First-principles data

At the hybrid DFT (HSE06) level, Sr3Cl2F4 (Amm2) shows a theoretical min. direct gap of 7.23 eV.